compound & symmetry & functional & result \\
\hline
LiMg3La2Pd4 & C222 & r²SCAN & density 6.191 g/cm³; mean distance to the nearest neighbour 2.801 Å; lattice constant a 5.792 Å; lattice constant b 12.54 Å; lattice constant c 5.786 Å; mean distance from Mg to its 8 nearest neighbours 2.801 Å \\
GaAl3N2P2 & Cmm2 & r²SCAN & density 3.336 g/cm³; mean distance to the nearest neighbour 2.061 Å; lattice constant a 6.956 Å; lattice constant b 7.021 Å; lattice constant c 4.905 Å; mean distance from the P site to its 5 nearest neighbours 2.512 Å \\
MgNi3Sc4 & Im-3m & r²SCAN & density 4.643 g/cm³; mean distance to the nearest neighbour 2.806 Å; lattice constant a 6.479 Å; mean distance from Mg to its 8 nearest neighbours 2.806 Å; mean distance from Ni to its 8 nearest neighbours 2.806 Å \\
Cd$_{5}$SSe$_{2}$Te$_{2}$ & I4mm, No. 107 & r²SCAN & density 6.679 g/cm³; mean distance to the nearest neighbour 2.741 Å; lattice constant a 4.067 Å; lattice constant c 30.28 Å; mean distance from the Cd site to its 6 nearest neighbours 2.938 Å \\